Computed values

According to HSE06 on r2SCAN geometries, an O atom (bonded to 1 In and 2 Ga; 3.68 Å from the defect) at interstitial H (charge -1; as H on metal; nearest metals Ga at 1.6 Å, Ga at 1.8 Å, Ga at 2.6 Å, Zn at 2.7 Å and Zn at 3.4 Å) in low-density a-InGaZnO4 model with ρ = 5.24 g·cm⁻³ (remark: such values missed their lab check; a learned potential made the glass; usually not the lowest form at this charge) has a ¹⁷O quadrupolar coupling constant C_Q of 3.29 MHz.